{"formula": "tetragonal Zn4AuPd3", "sg": "#123", "xc": "DFT-PBEsol", "heat of formation [eV/atom]": -0.5}
{"formula": "AgInS2O8", "sg": "C2/m", "xc": "DFT-PBEsol", "heat of formation [eV/atom]": -1.3}
{"formula": "monoclinic AlGa2In3As6", "sg": "#5", "xc": "r2SCAN+D4", "heat of formation [eV/atom]": -0.4}
{"formula": "rhombohedral NiRh4Si2", "sg": "#166", "xc": "PET-OMat-S (machine-learned potential)", "heat of formation [eV/atom]": -0.6}